First-principles data

UPdSn (P6/mmm)
functional: DFT (LDA)
remark: doubtful: it includes the strain energy of another functional's geometry
energy relative to the P63/mmc phase: 135.6 meV atom⁻¹

Pt2Sn3 (P21/m)
functional: MACE-MPA-0 (machine-learned potential)
energy relative to the P63/mmc phase: 47.25 meV atom⁻¹

Ni2In-type CaH2 (P63/mmc), started as Cmcm
functional: DFT (LDA)
energy relative to the P63/mmc phase: 0.00 meV atom⁻¹
median optical transition energy: 4.845 eV

rock-salt HfN (Fm-3m)
functional: vdW-DF-cx
remark: doubtful: it includes the strain energy of another functional's geometry
energy relative to the P63/mmc phase: -33.16 meV atom⁻¹

PdTe (F-43m)
functional: RPA@r2SCAN
energy relative to the P63/mmc phase: 295.6 meV atom⁻¹

Zr2N2Te (Immm)
functional: SCAN+rVV10
remark: doubtful: it includes the strain energy of another functional's geometry
energy relative to the P63/mmc phase: 41.21 meV atom⁻¹

LiO (Fm-3m)
functional: RPA@r2SCAN
energy relative to the P63/mmc phase: 508.6 meV atom⁻¹

CrN (P-6m2)
functional: MACE-MPA-0 (machine-learned potential)
energy relative to the P63/mmc phase: 17.46 meV atom⁻¹

Cu3Bi (R-3m)
functional: OFR2
remark: doubtful: it includes the strain energy of another functional's geometry
energy relative to the P63/mmc phase: -17.85 meV atom⁻¹

tiemannite (HgSe)
functional: sX-LDA
remark: doubtful: it includes the strain energy of another functional's geometry
energy relative to the P63/mmc phase: -118.4 meV atom⁻¹

SrPd2In (Pmma)
functional: SevenNet-l3i5 (machine-learned potential)
remark: doubtful: it relaxed to a cell whose proportions differ from the given one's by over 8%
energy relative to the P63/mmc phase: 47.35 meV atom⁻¹

SnAu (Pm-3m)
functional: RPA@r2SCAN
remark: doubtful: it includes the strain energy of another functional's geometry
energy relative to the P63/mmc phase: 130.0 meV atom⁻¹

Re2GaC (C2/m)
functional: r2SCAN-L
remark: doubtful: it includes the strain energy of another functional's geometry
energy relative to the P63/mmc phase: -23.40 meV atom⁻¹

CaHgGe (P63mc)
functional: DFT-HSE06
remark: doubtful: it includes the strain energy of another functional's geometry
energy relative to the P63/mmc phase: -31.72 meV atom⁻¹

TiNi3 (I4/mmm)
functional: DFT (LDA)
remark: doubtful: it includes the strain energy of another functional's geometry
energy relative to the P63/mmc phase: 67.61 meV atom⁻¹

BaSn (R-3m)
functional: HSE12s
remark: doubtful: it includes the strain energy of another functional's geometry
energy relative to the P63/mmc phase: 186.9 meV atom⁻¹